* MoWNb (Fmm2): r2SCAN meta-GGA lattice constant a 3.195 Å, lattice constant b 4.541 Å, lattice constant c 13.58 Å, density 12.56 g/cm³, mean distance to the nearest neighbour 2.730 Å, shortest distance between two atoms 2.707 Å